Calculated properties

Ru(0001) with a quarter monolayer of atomic oxygen adsorbed at hcp hollows in a (2×2) arrangement, reacted SiH(NMe2)3 (split into C6H18N3Si (on O) and H (on Ru)), areal coverage of 0.99 per square nanometer; r²SCAN on r²SCAN+rVV10 geometries (remark: other products may be lower); work function after adsorption: 3.64 eV